{"formula": "intermetallic Ag5Al3", "sg": "R3m", "case": "Ag-site Li (site 4 of 5), 1 in 20", "xc": "GGA-PBEsol", "remark": "doubtful", "mean density of states in a window of roughly ±0.4 eV centred on EF [states/eV per atom]": 0.282}
{"formula": "intermetallic InAuCuBi", "sg": "P3m1", "xc": "r²SCAN", "volume [A^3/atom]": 21.9}
{"formula": "(010)-oriented intermetallic BaMg5Pt2 surface", "sg": "Immm", "case": "8.2 Å film", "xc": "GGA-PBEsol", "remark": "doubtful", "mean density of states in a window of roughly ±0.2 eV centred on EF [states/eV per atom]": 0.487}
{"formula": "lutetium tungsten oxide LuWO4", "sg": "C2/c", "xc": "HSE06", "mean density of states in a window of roughly ±0.4 eV centred on EF [states/eV per atom]": 0.192}
{"formula": "V4AuSiC2", "sg": "P-6m2", "xc": "SevenNet-l3i5 (machine-learned potential)", "bulk modulus B0 [GPa]": 195}
{"formula": "ordered ReO3-type FeZrF6", "xc": "r2SCAN+rVV10", "mean density of states in a window of roughly ±0.4 eV centred on EF [states/eV per atom]": 0.503, "spin polarization near the Fermi level [%]": -100, "maximum local spin moment [μ_B]": 3.772}
{"formula": "Cd3PbSSeTe2", "sg": "Fmmm", "xc": "LDA", "remark": "doubtful: it includes the strain energy of another functional's geometry", "ΔEf [eV/atom]": -0.36}
{"formula": "thallium iron bromide TlFeBr3", "sg": "Pnma", "case": "(001) slab, 15.1 Å film", "xc": "HSE06", "maximum local spin moment [μ_B]": 3.684}